{"formula": "Cu2H3Rb", "sg": "Cmcm, orthorhombic", "xc": "r2SCAN", "magnitude of the Cu quadrupole coupling constant [MHz]": 39.6, "Cu NQR frequency ν_NQR (highest line) [MHz]": 22.8}
{"formula": "CaPdPt", "sg": "Imma, orthorhombic", "xc": "r2SCAN", "magnitude of the Pd quadrupole coupling constant [MHz]": 180, "Pd NQR frequency ν_NQR (highest line) [MHz]": 53.7}
{"formula": "Au8BiGe2", "sg": "C2/m, monoclinic", "xc": "r2SCAN", "magnitude of the Bi quadrupole coupling constant [MHz]": 197, "Bi NQR frequency ν_NQR (highest line) [MHz]": 32.2}
{"formula": "Ba2Be2CeP4", "sg": "C2/m, monoclinic", "xc": "r2SCAN", "magnitude of the Be quadrupole coupling constant [MHz]": 0.117, "Be NQR frequency ν_NQR (highest line) [MHz]": 0.064}
{"formula": "Zr2Pd9Ge", "sg": "P4/mmm", "xc": "r2SCAN", "magnitude of the Ge quadrupole coupling constant [MHz]": 2.70, "Ge NQR frequency ν_NQR (highest line) [MHz]": 0.450}
{"formula": "yttrium oxycyanamide (Y2O2(CN2))", "sg": "P6_3/mmc, hexagonal", "xc": "r2SCAN", "magnitude of the O quadrupole coupling constant [MHz]": 0.438, "O NQR frequency ν_NQR (highest line) [MHz]": 0.131, "electric field gradient V_zz at N [×10²¹ V/m²]": 1.53, "η of the EFG at N": 0.00, "magnitude of the N quadrupole coupling constant [MHz]": 0.757, "N NQR frequency ν_NQR (highest line) [MHz]": 0.567}
{"formula": "Br3KLiNa", "sg": "P2_1/m, monoclinic", "xc": "r²SCAN+rVV10", "magnitude of the Na quadrupole coupling constant [MHz]": 0.740, "Na NQR frequency ν_NQR (highest line) [MHz]": 0.386, "electric field gradient V_zz at Li [×10²¹ V/m²]": 0.043, "η of the EFG at Li": 0.97, "magnitude of the Li quadrupole coupling constant [MHz]": 0.041, "Li NQR frequency ν_NQR (highest line) [MHz]": 0.024}
{"formula": "ScRu2Ga", "sg": "P4/mmm", "xc": "r2SCAN", "magnitude of the Ru quadrupole coupling constant [MHz]": 6.95, "Ru NQR frequency ν_NQR (highest line) [MHz]": 2.08, "electric field gradient V_zz at Ga [×10²¹ V/m²]": -2.64, "η of the EFG at Ga": 0.00, "magnitude of the Ga quadrupole coupling constant [MHz]": 10.9, "Ga NQR frequency ν_NQR (highest line) [MHz]": 5.46}
{"formula": "BaGaLaO4", "sg": "P2_12_12_1, orthorhombic", "xc": "r2SCAN", "magnitude of the La quadrupole coupling constant [MHz]": 45.0, "La NQR frequency ν_NQR (highest line) [MHz]": 9.14, "electric field gradient V_zz at Ga [×10²¹ V/m²]": 5.54, "η of the EFG at Ga": 0.81, "magnitude of the Ga quadrupole coupling constant [MHz]": 22.9, "Ga NQR frequency ν_NQR (highest line) [MHz]": 12.6}
{"formula": "Ge6Mn7Zr4", "sg": "Im-3m, cubic", "xc": "r2SCAN", "magnitude of the Ge quadrupole coupling constant [MHz]": 22.3, "Ge NQR frequency ν_NQR (highest line) [MHz]": 3.71}
{"formula": "rubidium tetrafluoroborate (RbBF4)", "sg": "Pnma, orthorhombic", "xc": "r2SCAN", "magnitude of the B quadrupole coupling constant [MHz]": 0.129, "B NQR frequency ν_NQR (highest line) [MHz]": 0.070}
{"formula": "MnSb2Ti5", "sg": "I4/mcm, tetragonal", "xc": "r2SCAN", "magnitude of the Sb quadrupole coupling constant [MHz]": 177, "Sb NQR frequency ν_NQR (highest line) [MHz]": 47.3}
{"formula": "Sc2Mn2Ni15", "sg": "R-3m", "xc": "r2SCAN", "magnitude of the Mn quadrupole coupling constant [MHz]": 32.9, "Mn NQR frequency ν_NQR (highest line) [MHz]": 9.87}
{"formula": "Sc6PdBi2", "sg": "P-62m", "xc": "r2SCAN", "magnitude of the Bi quadrupole coupling constant [MHz]": 20.6, "Bi NQR frequency ν_NQR (highest line) [MHz]": 3.43}
{"formula": "Br5MnRbSr", "sg": "C2/c, monoclinic", "xc": "r²SCAN+U+rVV10", "magnitude of the Sr quadrupole coupling constant [MHz]": 42.7, "Sr NQR frequency ν_NQR (highest line) [MHz]": 7.11, "electric field gradient V_zz at Mn [×10²¹ V/m²]": -1.43, "η of the EFG at Mn": 0.98, "magnitude of the Mn quadrupole coupling constant [MHz]": 11.4, "Mn NQR frequency ν_NQR (highest line) [MHz]": 3.03}
{"formula": "Cl6Hg3S2Zr", "sg": "P2_1/c, monoclinic", "xc": "r²SCAN+rVV10", "magnitude of the S quadrupole coupling constant [MHz]": 14.5, "S NQR frequency ν_NQR (highest line) [MHz]": 7.26}